First-principles data

According to rev-vdW-DF2, the band of the O-H stretch of OH bonded to Hf and Si (one mode per cell) at the reacting site after the step Hf-O-H* + GaMe3 → Hf-O-GaMe2* + CH4 (earlier: HfCl4 binds at O-H and loses Cl as HCl, then H2O replaces the grafted group's Cl with OH, releasing HCl (three times)) on low-cristobalite SiO2(101) (single-silanol coverage: 4.9 nm⁻²) (supercell cross-section 1.6 nm²) (remark: such values missed their lab check in r2SCAN+rVV10; the product may have lower forms) has a harmonic wavenumber of 3527 cm^-1.
According to r2SCAN, a Li atom occupying a Ga lattice site adjacent to a B atom occupying a Ga lattice site in GaN (charge -2, C1 symmetry, local vibrational mode: the highest of 8 found about its light atoms, mainly a stretch of N-B) (remark: further local modes may be missing) has a harmonic wavenumber of 859 cm^-1, a harmonic vibrational frequency with the defect's ¹¹B replaced by ¹⁰B of 882 cm^-1 and a harmonic wavenumber after ¹⁴N → ¹⁵N isotope substitution at an N site 1.55 Å from the defect B atom of 851 cm^-1.
At the r²SCAN+rVV10 level, the band of the O-H stretch of OH bonded to Si (one mode per cell) at the reacting site after the step H2O(g) → OH* + H* (at the two atoms of one dimer (bare Si and bare Ge)) on otherwise H-covered Si(001)-2×1 (2.4 nm² cell) (remark: the product may have lower forms) shows a harmonic wavenumber of 3813 cm^-1, a ν_anh (Morse estimate) of 3624 cm^-1 and a harmonic frequency with H replaced by D of 2776 cm^-1.
At the PBEsol level, the band of the symmetric N-H stretch of NH2 bonded to Si (one mode per cell) at the reacting site after the step Ru(chd)(CO)3 → Ru(chd)(CO)2* + CO (chd = 1,3-cyclohexadiene) on (0001) surface of β-Si3N4 bearing 6.0 NH2 and 6.0 NH per square nanometer (supercell cross-section 1.5 nm²) (remark: such values missed their lab check in r2SCAN+rVV10; the product may have lower forms) shows a harmonic wavenumber of 3393 cm^-1.
According to r2SCAN, Si on Hf's site next to interstitial Cu in monoclinic HfO2 (P21/c) (charge 0, C1 symmetry, local vibrational mode: the highest of 2) (remark: its lab check passed, but had no case like this) has a harmonic wavenumber of 943 cm^-1 and a harmonic frequency with the defect's ²⁸Si replaced by ³⁰Si of 934 cm^-1.
At the r²SCAN+rVV10 level, the band of the symmetric Ti-Cl stretch of Cl bonded to Rh and Ti (mixed with the Rh-Cl stretch of Cl bonded to Rh and Ti; one mode per cell) at the reacting site after the step TiCl4 → TiCl3* + Cl* on bare Rh(111) (1.0 nm² cell) (remark: such values missed their lab check in r2SCAN+rVV10; the product may have lower forms) shows a harmonic wavenumber of 318 cm^-1.
At the PBEsol level, the band of the O-H stretch of hydrogen-bonded OH bonded to Ga and In (the higher in wavenumber of 2 such; one mode per cell) at the reacting site before the step O-H* + O-WF5* → (O)2WF4* + HF (earlier: WF6 binds at O-H and loses F as HF) on amorphous InGaZnO4 slab bearing 6.9 OH per square nanometer of surface (supercell cross-section 1.2 nm²) (remark: such values missed their lab check in r2SCAN+rVV10; one small patch, and a learned potential made the glass) shows a harmonic wavenumber of 3488 cm^-1.
According to PBEsol at r²SCAN's lattice, a N atom occupying an O lattice site adjacent to an Al atom occupying a Ti lattice site in anatase TiO2 (charge +4, C1 symmetry, local vibrational mode: the highest of 4) (remark: its lab check passed, but had no case like this; the structure may be metastable in r2SCAN) has a harmonic wavenumber of 1300 cm^-1.
At the rev-vdW-DF2 level, the band of the in-plane vibration of H bonded to three Ru (the lower in wavenumber of 2 such; one mode per cell) at the reacting site after the step NMe2* → MeN=CH2* + H* (earlier: NMe2 is adsorbed alone) on bare Ru(0001) (1.0 nm² cell) (remark: such values missed their lab check in r2SCAN+rVV10; the product may have lower forms) shows a harmonic wavenumber of 782 cm^-1.
According to PBEsol, the band of the Co-C stretch of CH bonded to two C and Co (one mode per cell) at the reacting site after the step CoCp(CO)2 → Co(C5H5)(CO)* + CO* on Mo(110) with no preadsorbed species (supercell cross-section 1.1 nm²) (remark: such values missed their lab check in r2SCAN+rVV10; the product may have lower forms) has a harmonic wavenumber of 363 cm^-1.
At the rev-vdW-DF2 level, the band of the torsion of CH3 bonded to N (mixed with the skeletal bend at N bonded to two C and In; skeletal bend at In bonded to N and three P; one mode per cell) at the reacting site after the step SiMe3(NMe2) → SiMe3* + NMe2* on bare InP(110) (supercell cross-section 1.5 nm²) (remark: the product may have lower forms) shows a harmonic wavenumber of 301 cm^-1.
According to r²SCAN+rVV10, the band of the C-H stretch of CH3 bonded to O (the highest in wavenumber of 3 such; one mode per cell) at the reacting site before the step OMe* + H* → MeOH (earlier: MeOH dissociates at a bond to H) on bare Ir(111) (1.0 nm² cell) (remark: such values missed their lab check in r2SCAN+rVV10) has a harmonic wavenumber of 3031 cm^-1, a ν_anh (Morse estimate) of 2879 cm^-1 and a harmonic frequency with H replaced by D of 2238 cm^-1.